Calculated properties

We ran LDA (VWN) on Ru2RhCo4Ni (space group P4/mmm, #123) and found that its density of states within about 0.2 eV of the Fermi energy is 1.624 states/eV per atom and its maximum site-projected spin moment is 0.000 μB.
When FePtPdCo (space group I-4m2) is calculated with EAM (force field), the Hill-averaged shear modulus GH is 58.90 GPa, the Hill-averaged Young's modulus is 161.7 GPa, the elastic stiffness c11 is 279.6 GPa, the elastic stiffness c12 is 183.2 GPa, the elastic stiffness c13 is 194.2 GPa and the elastic stiffness c33 is 217.4 GPa.
We ran HSE on MoCo4Al5 (space group P4/mmm, #123) (biaxial ε∥ = +1.2%, (001) plane) and found that its computed electronic band gap is 0.00 eV.
We ran N12 on tetragonal SrSnO3 (space group I4/mcm) (+1.5% biaxial strain in the (001) plane) and found that its strain energy is 4.511 meV atom⁻¹ and its average in-plane stress (σxx + σyy)/2 (tensile > 0) is 3.959 GPa.